Calculated properties

DFT-r2SCAN gives the (100) surface plane of Cr1 O4 Rb2 [Pnma, orthorhombic] (Rb termination above O, from the bulk band edges) an ionization potential of 5.8 eV. DFT-HSE06 gives the (100) surface of MgCdS2 [P-4m2] (ending in CdS over MgS, from the bulk band edges) an ionization potential of 7.1 eV. DFT-r2SCAN predicts that the (010) surface plane of ordered Mg<sub>0.5</sub>Zn<sub>0.5</sub>S [Pna2<sub>1</sub>, orthorhombic] (MgZnS<sub>2</sub> termination above MgZnS<sub>2</sub>, pattern: 2 of 2 that end so, from the bulk band edges) has an ionization potential of 6.5 eV. DFT-HSE06 gives the (0001) surface plane of Au3 Rb3 Sb2 [R-3m, rhombohedral] (half a layer of Rb termination above Sb, from the bulk band edges) an ionization potential of 3.1 eV. DFT-r2SCAN gives the (210) surface plane of cubic SrZrO<sub>3</sub> [Pm-3m, cubic] (ZrO<sub>2</sub> termination above SrO, from the bulk band edges) an ionization potential of 5.5 eV. DFT-HSE06 gives the (101) surface plane of Pr1 Rb1 Te4 [P4/nbm, tetragonal] (Te termination above Te and RbPr, from the bulk band edges) (remark: 4f levels left out) an ionization potential of 4.0 eV. DFT-HSE06 predicts that the (111) surface plane of Ir1 O4 Sr1 [C2/c, monoclinic] (O termination above O and O, from the bulk band edges) has an ionization potential of 6.9 eV. DFT-HSE06 gives the (101) surface plane of Ca1 Si1 Sr1 [Pnma, orthorhombic] (SrSi termination above Sr, from the bulk band edges) an ionization potential of 3.0 eV.